Computed values

| formula | space group | system | theory | remark | result |
|---|---|---|---|---|---|
| Al2WTi3C2(11-20) slab | P3m1 | 6.0 Å thick film | HSE06 | - | calculated band gap E_g 0.0 eV |
| LiO2 | Pa-3 | - | HSE06 | doubtful: the cells may be in different spin or electronic states, so their differences needn't come from the stated change | calculated band gap E_g 0.0 eV |
| AlZnAg2Y4(10-10) slab | R-3m | 4.4 Å thick film | r2SCAN | - | calculated band gap E_g 0.0 eV |
| tungsten digermanide | I4/mmm | Zn_{Ge}, 1 out of 18 | PBEsol | - | density of states within about 0.4 eV of the Fermi energy 0.295 states/eV per atom |
| Ga5NPAs3 | Imm2 | - | HSE06 | - | calculated direct band gap 0.837 eV |
| Sn2ZrSc3 | P-4m2 | V_{Zr}^{0}, 24-atom host supercell | r2SCAN | doubtful: the average over energy may be far from the value at the Fermi level itself, and can even change the other way | density of states within about 0.4 eV of the Fermi energy 0.869 states/eV per atom |
| Cd2PbSeTe2(010) slab | Cm | 4.5 Å thick film | LDA | - | EA 3.7 eV |
| Y2S2Se | Immm | (010) surface, 10.7 Å film | r2SCAN | - | surface energy per unit area 0.5 J/m^2 |
| YScAlIn3Te6 | C2 | - | PET-OMAD-S (machine-learned potential) | - | ΔH_f -0.7 eV per atom |
| LaPd6Bi | P4/mmm | - | r2SCAN | - | a-axis length 4.172 Å; lattice constant c 8.219 Å |
| CsIn5S8 | C2/m | neutral In vacancy (site 3 of 3), 42-atom cell | HSE06 | - | calculated width of the largest electronic gap close to E_F 1.722 eV; calculated gap between the highest occupied and lowest unoccupied levels 0.000 eV |
| GeBi2Te4 | R-3m | S_{Te} (3-fold site), 1 out of 16 | r2SCAN+rVV10 | - | a-axis length 4.308 Å; lattice constant c 41.91 Å; average of the 3 shortest interatomic distances from the doping site 2.757 Å; change in average atomic volume -1.391 % |
| germanium(II) fluoride | P2_12_12_1 | Sn_{Ge}, Sn doping level: 12.5% | DSH | - | calculated width of the largest electronic gap close to E_F 6.528 eV; calculated gap between the highest occupied and lowest unoccupied levels 6.528 eV |
| Al2NP | Cm | (010) surface, 5.2 Å film | HSE06 | - | calculated direct band gap 1.798 eV |
| Rh2IrV | P4/mmm | v_{V}^{0}, vs. pure elements, 32 atoms/cell | rev-vdW-DF2 | doubtful: it includes the strain energy of another functional's geometry | E_f 3.5 eV |
| ordered RuCl2.5I0.5 | Amm2 | V_{Cl}^{0} (site 3 of 3), vs. pure elements, 32 atoms/cell | r2SCAN+rVV10 | - | E_f 2.7 eV |
| Al3Ni2CoZr3 | P-62m | - | PBEsol | - | atomic volume 15 Å3/atom |
| Sn5Ge3Si4 | P3m1 | Al substituting for Ge (next to 3 Ge and 1 Sn), 1 in 9 | r2SCAN | - | a-axis length 4.186 Å; lattice constant c 21.07 Å; average of the 4 shortest interatomic distances from the doping site 2.571 Å; change in average atomic volume -0.283 % |
| GaMnCu2Se4 | I-42m | Ga_{Cu}^{0}, vs. pure elements, 32 atoms/cell | PBEsol | - | E_f -0.8 eV |
| Hg3Zn3Se4Te2 | Cm | neutral Te vacancy (next to 2 Hg and 2 Zn), 36-atom cell | rev-vdW-DF2 | - | calculated width of the largest electronic gap close to E_F 0.668 eV; calculated gap between the highest occupied and lowest unoccupied levels 0.668 eV |
| RhKRb2Cl6(11-20) slab | P-3m1 | 10.5 Å thick film | mTASK | - | ionization potential (IP) 5.7 eV |
| InYSe3 | P3m1 | two-dimensional structure, 1 monolayer | PET-OMat-S (machine-learned potential) | doubtful: it includes the strain energy of another functional's geometry | ΔH_f -1.2 eV per atom |
| MgCdZn4O6 | Pm | - | HSE06 | - | calculated width of the largest electronic gap close to E_F 2.253 eV; calculated gap between the highest occupied and lowest unoccupied levels 2.253 eV |
| CuBaPS4(100) slab | I-4 | 6.8 Å thick film | HISS | - | calculated direct band gap 4.163 eV |
| Co4HfAs2(100) slab | P4_2/mnm | 10.4 Å thick film | r2SCAN | doubtful | surface energy per unit area 1.7 J/m^2 |
| Co2Pt | I4/mmm | (110) surface, 9.3 Å film | HSE06 | - | total magnetic moment per atom 1.5 μ_B/atom |
| Co3Y2Ge | P6_3/mmc | V_{Ge}^{0}, 36-atom host supercell | PBEsol | - | density of states within about 0.4 eV of the Fermi energy 1.162 states/eV per atom; spin polarization ratio near the Fermi energy -20.06 %; total spin moment m_s of the cell 3.813 Bohr magnetons; maximum site-projected spin moment 0.531 Bohr magnetons |
| Y2Ge3(001) slab | Immm | 4.2 Å thick film | PBEsol | - | density of states within about 0.2 eV of the Fermi energy 1.065 states/eV per atom |
| Y7Sc7Te2Se12 | P1 | close pair | r2SCAN+SOC | doubtful: it includes the strain energy of another functional's geometry | binding energy E_b of the defect pair (negative for attraction) -0.042 eV |
| AgLi2AsSe3S | Cm | - | HSE06 | - | atomic volume 23 Å3/atom |
| ordered CdS0.4Se0.6(100) slab | I-4m2 | 6.3 Å thick film | r2SCAN+D3(BJ) | - | ionization potential (IP) 5.9 eV |
| CrRbSe2 | R3m | V_{Se}^{0} (site 1 of 2), 28-atom host supercell | SCAN+rVV10 | - | total spin moment m_s of the cell 23 Bohr magnetons; maximum site-projected spin moment 3.544 Bohr magnetons |